Simulation summary

HfTaCu (space group I4mm) was studied in PET-MAD-S 1.6 (machine-learned potential), where its heat of formation equals 0.0 eV per atom.

Mg2In2S3Te2 (space group P-3m1) was studied in HLE17, where its average electron effective mass equals 0.40 mₑ.

Within PET-MAD-S 1.6 (machine-learned potential), Ta5W (space group P2/m) is found to have a V/N of 18 Å³ per atom.

ScZr2Mg (space group I-4m2) was studied in PET-OMAD-S (machine-learned potential), where its V/N equals 22 Å³ per atom.

Within PBEsol+SOC, MnVSe4 (space group P2/m) is found to have a net magnetic moment μ of 0.7 Bohr magnetons per atom.

Within r2SCAN, rock-salt indium monophosphide is found to have a density of states within about 0.2 eV of the Fermi energy of 0.505 states/eV per atom, an avg. Fermi velocity v_F of 7.011 10⁵ m/s, an intraband plasma frequency ω_p (isotropic average) of 6.223 eV and a direction-averaged resistivity scaling figure of merit (ρ_0λ) of 10.54 10⁻¹⁶ Ω m².

Within vdW-DF-cx, CsKAgSb (space group P21/m) (ε_biax = -2.4% in the (001) plane) is found to have an E(ε) − E(0) of 2.957 meV atom⁻¹ and an average in-plane normal stress (+ tensile, − compressive) of -0.553 GPa.

aluminium orthovanadate (space group Cmcm) was studied in r2SCAN, where its V/N equals 11 Å³ per atom.